crystal & symmetry & system & theory & result \\
\hline
(131)-oriented Al$_2$Pt$_2$PdZr$_3$Mg surface & Amm2 & terminated by 2 Pt, with 2 Zr beneath and, on the other side, PdAl-terminated, with Zr beneath & DFT (r2SCAN) & averaged surface energy E$_{surf}$ 1.63 J m⁻²; average isotropic surface stress (positive = tensile) 1.7 N/m \\
Ti3InN & Cmmm & (010) surface, ending in 2 In over 2 Ti and, on the other side, ending in 2 Ti over Ti & DFT (r2SCAN) & averaged surface energy E$_{surf}$ 1.77 J m⁻²; average isotropic surface stress (positive = tensile) 2.5 N/m \\
(100)-oriented InNbRu$_2$ surface & Fm-3m & terminated by 2 Ru, with NbIn beneath and, on the other side, NbIn-terminated, with 2 Ru beneath & DFT (r2SCAN) & averaged surface energy E$_{surf}$ 2.80 J m⁻²; average isotropic surface stress (positive = tensile) 3.1 N/m \\
(110)-oriented SnMgTb surface & I4/mmm & Mg-terminated, with TbSn beneath and, on the other side, TbSn-terminated, with Mg beneath & DFT (r2SCAN) & averaged surface energy E$_{surf}$ 1.01 J m⁻²; average isotropic surface stress (positive = tensile) 0.6 N/m \\
(103)-oriented ThGeSe surface & I4/mmm & Ge-terminated, with Se beneath and, on the other side, Se-terminated, with Th beneath & DFT (r2SCAN) & averaged surface energy E$_{surf}$ 1.17 J m⁻²; average isotropic surface stress (positive = tensile) 1.4 N/m \\
(111)-oriented AlIrNiHf surface & F-43m & Hf-terminated, with Ir beneath and, on the other side, Ni-terminated, with Al beneath & DFT (r2SCAN) & averaged surface energy E$_{surf}$ 2.12 J m⁻²; average isotropic surface stress (positive = tensile) 3.9 N/m \\
(10-11)-oriented ZnAuPd$_2$Sc$_4$ surface & R-3m & Pd-terminated, with Sc beneath and, on the other side, Sc-terminated, with Zn beneath & DFT (r2SCAN) & averaged surface energy E$_{surf}$ 1.54 J m⁻²; average isotropic surface stress (positive = tensile) 0.8 N/m \\
(0001)-oriented Cu$_3$Ni surface & R-3m & Cu-terminated, with Ni beneath and, on the other side, Cu-terminated, with Cu and Ni beneath & DFT (r2SCAN) & averaged surface energy E$_{surf}$ 1.60 J m⁻²; average isotropic surface stress (positive = tensile) 1.8 N/m \\
(101)-oriented BiLa$_2$ surface & I4/mmm & La-terminated, with La and Bi beneath and, on the other side, La-terminated, with Bi beneath & r2SCAN+rVV10 & averaged surface energy E$_{surf}$ 1.04 J m⁻²; average isotropic surface stress (positive = tensile) 1.0 N/m \\
(001)-oriented Al$_4$W surface & Cm & Al-terminated, with W beneath and, on the other side, terminated by 2 Al, with 2 Al beneath & DFT (r2SCAN) & averaged surface energy E$_{surf}$ 1.85 J m⁻²; average isotropic surface stress (positive = tensile) 0.9 N/m \\
Ag2Ga & P-62m & (0001) surface, ending in Ag3Ga over Ag3Ga2 and, on the other side, ending in Ag3Ga2 over Ag3Ga & DFT (r2SCAN) & averaged surface energy E$_{surf}$ 0.91 J m⁻²; average isotropic surface stress (positive = tensile) 0.9 N/m \\
(0001)-oriented Pt$_2$MgCaSi$_2$ surface & P-3m1 & PtSi-terminated, with Mg beneath and, on the other side, Ca-terminated, with PtSi beneath & DFT (r2SCAN) & averaged surface energy E$_{surf}$ 1.19 J m⁻²; average isotropic surface stress (positive = tensile) 0.1 N/m \\
(001)-oriented Ga$_2$Ir$_3$Mg surface & P4/mmm & Mg-terminated, with Ir beneath and, on the other side, Ir-terminated, with Ga beneath & DFT (r2SCAN) & averaged surface energy E$_{surf}$ 2.24 J m⁻²; average isotropic surface stress (positive = tensile) 1.3 N/m \\
(110)-oriented InAgTeSe surface & Cc & Se-terminated, with In, Se and In beneath and, on the other side, Ag-terminated, with Te beneath & r2SCAN+rVV10 & averaged surface energy E$_{surf}$ 0.43 J m⁻²; average isotropic surface stress (positive = tensile) 0.1 N/m \\
(110)-oriented Sn$_4$MnTe$_5$ surface & I4 & Te-terminated, with Sn beneath and, on the other side, Sn-terminated, with Te beneath & r2SCAN+rVV10 & averaged surface energy E$_{surf}$ 0.38 J m⁻²; average isotropic surface stress (positive = tensile) -0.1 N/m \\
(10-10)-oriented Ta$_2$MgBa$_3$O$_9$ surface & P-3m1 & terminated by half a layer of BaMgO, with 2 O beneath & DFT (r2SCAN) & averaged surface energy E$_{surf}$ 1.26 J m⁻²; occupied surface-state energy relative to the VBM 0.19 eV; average isotropic surface stress (positive = tensile) -0.1 N/m \\
Ag2Ga2TeSe3 & C2 & (001) surface, ending in Ag over Te and, on the other side, ending in Se over Ga & r2SCAN+rVV10 & averaged surface energy E$_{surf}$ 0.45 J m⁻²; average isotropic surface stress (positive = tensile) 0.3 N/m \\
(0001)-oriented Mo$_3$WSe$_4$S$_4$ surface & P3m1 & Se-terminated, with Mo, Se, Se, Mo, Se, S and W beneath and, on the other side, S-terminated, with Mo, S and S beneath & r2SCAN+rVV10 & averaged surface energy E$_{surf}$ 0.20 J m⁻²; cleavage energy per unit area 24.9 meV Å⁻²; average isotropic surface stress (positive = tensile) 0.0 N/m \\
(10-11)-oriented CaCu5-type Cu$_5$La surface & P6/mmm & Cu-terminated, with Cu and LaCu$_2$ beneath and, on the other side, Cu-terminated, with LaCu$_2$ beneath & DFT (r2SCAN) & averaged surface energy E$_{surf}$ 1.37 J m⁻²; average isotropic surface stress (positive = tensile) 1.4 N/m \\
(0001)-oriented Fe$_7$Mo$_6$ mu phase surface & - & terminated by 2 Mo, with Mo beneath and, on the other side, Mo-terminated, with 3 Fe beneath & DFT (r2SCAN) & averaged surface energy E$_{surf}$ 2.86 J m⁻²; average isotropic surface stress (positive = tensile) 2.5 N/m \\
cubic perovskite SrCrO3 & Pm-3m & (100) surface, ending in SrO over CrO2 and, on the other side, ending in CrO2 over SrO & DFT (r2SCAN) & averaged surface energy E$_{surf}$ 0.93 J m⁻²; average isotropic surface stress (positive = tensile) 0.3 N/m \\
(111)-oriented Al$_{16}$Ir$_7$Sc$_6$ surface & Fm-3m & terminated by 3 Sc, with 3 Al beneath and, on the other side, terminated by 3 Al, with Ir$_4$Al$_2$ beneath & DFT (r2SCAN) & averaged surface energy E$_{surf}$ 1.71 J m⁻²; average isotropic surface stress (positive = tensile) 2.3 N/m \\
(112)-oriented Zn$_3$AuSr surface & I4mm & Au-terminated, with SrZn$_2$ beneath and, on the other side, Zn-terminated, with SrZn$_2$ beneath & DFT (r2SCAN) & averaged surface energy E$_{surf}$ 0.77 J m⁻²; average isotropic surface stress (positive = tensile) 0.7 N/m \\
(111)-oriented AuLi$_2$Ge surface & F-43m & Li-terminated, with Ge beneath and, on the other side, Li-terminated, with Au beneath & DFT (r2SCAN) & averaged surface energy E$_{surf}$ 0.59 J m⁻²; average isotropic surface stress (positive = tensile) 0.3 N/m \\